Calculated properties

We ran r2SCAN on Cu$_{4}$Si (I4/m) and found that its formation energy from the elements is -0.05 eV/atom.